Computed values

crystal & symmetry & case & theory & remark & result \\
\hline
AlCo2Si & P4/mmm, No. 123 & - & DFT-HSE06 & doubtful: it includes the strain energy of another functional's geometry & enthalpy of formation -0.36 eV/atom \\
Ni8Co3 & C2/m, No. 12 & (100)-oriented surface, 11.3 Å thick film & DFT-r2SCAN & - & N(E) within ~0.2 eV of EF 0.971 states/eV per atom; spin polarization P close to the Fermi level -75.04 %; highest spin moment of any atom 2.115 μ_B \\
TlCsTeSe2 & C2/m, No. 12 & (010)-oriented surface, 10.7 Å thick film & vdW-DF3-opt2 & doubtful: it includes the strain energy of another functional's geometry & surface formation energy 0.24 J m⁻² \\
GaCu2Ti & Fm-3m, No. 225 & Pt incorporated on the Cu sublattice, substitution level 1/16 & DFT-r2SCAN & - & a-axis lattice constant 5.984 angstrom; doped-site bond distance d_avg, averaged over the 8 nearest neighbours 2.648 angstrom; lattice volume change on a per-atom basis 1.056 % \\
BaP2O4H4 & Ccce, No. 68 & neutral H self-interstitial, calculated in a cell of 44 atoms & DD-RSH-CAM & - & computed HOMO-LUMO energy gap ΔEHL 4.085 eV; total spin moment per cell 1 μ_B; highest spin moment of any atom 0.106 μ_B \\
Au8PdMg2 & C2/m, No. 12 & (001)-oriented surface, 12.4 Å thick film & PET-OMAD-S (machine-learned potential) & - & surface formation energy 1.24 J m⁻² \\
Ga2NP & P-4m2, No. 115 & neutral vacant Ga site (next to 4 P), supercell size: 32 atoms, reference: pure elements & DFT-HSE06 & doubtful: it includes the strain energy of another functional's geometry & formation energy E_f 3.99 eV \\
InGa3AsSb3 & Cm & neutral Sb vacancy (next to 5 Ga and 2 Sb), 32-atom cell, from the pure elements & DFT-r2SCAN & - & formation energy E_f 0.34 eV \\